First-principles data

DFT-PBEsol run on ramsdellite titanium dioxide [Pnma, no. 62], substitutional Ir on the Ti site, 1 out of 8 finished: substitution energy = 7.74 eV
DFT-PBEsol run on 2H delafossite silver aluminate, substitutional P on the O site, 1 out of 16 finished: substitution energy = 6.07 eV
r²SCAN+SOC run on Nb3TaAsP3 [Cm, no. 8], substitutional Sb on the P site (site 5 of 6), 1 out of 12 (remark: doubtful: it includes the strain energy of another functional's geometry) finished: substitution energy = 2.57 eV
DFT (LDA) run on Ge6Si3C [I-4m2, no. 119], substitutional N on the C site, 1 out of 5 (remark: doubtful: it includes the strain energy of another functional's geometry) finished: substitution energy = -1.30 eV
DFT-HSE06 run on rocksalt magnesium selenide, substitutional Cl on the Se site, 1 out of 27 (remark: doubtful: it includes the strain energy of another functional's geometry) finished: substitution energy = 0.67 eV
SevenNet-0+D3(BJ) (machine-learned potential) run on In2GaSe3 (indium gallium selenide) [C2/m, no. 12], substitutional Si on the In site (next to 1 In and 3 Se), 1 out of 12 finished: substitution energy = 0.27 eV
DFT-PBEsol run on Cr3Ta2NbC6 (chromium tantalum niobium carbide) [P3m1, no. 156], substitutional Cl on the C site (site 5 of 6), 1 out of 24 finished: substitution energy = 1.34 eV
r²SCAN+D3(BJ)-ATM run on LaTiNbO6 (lanthanum titanium niobium oxide) [C2, no. 5], substitutional S on the O site (site 2 of 6), 1 out of 24 (remark: doubtful: it includes the strain energy of another functional's geometry) finished: substitution energy = 3.26 eV
r²SCAN+D3(BJ) run on In4Sn3O12 (indium tin oxide) [P1, no. 1], substitutional Hg on the In site (site 3 of 4), 1 out of 8 finished: substitution energy = 4.91 eV
DFT-HSE06 run on ordered Hf0.5Zr0.5Al2 [F-43m, no. 216], substitutional W on the Zr site, 1 out of 4 finished: substitution energy = 2.51 eV
PET-OMat-S (machine-learned potential) run on Zn7MgS7Se [P3m1, no. 156], substitutional As on the S site (site 6 of 7), 1 out of 21 finished: substitution energy = 2.25 eV
DFT-PBEsol run on Rb2GeF6 [P63mc], Ra substituting for Rb (site 1 of 2), 1 in 8 finished: substitution energy = -0.41 eV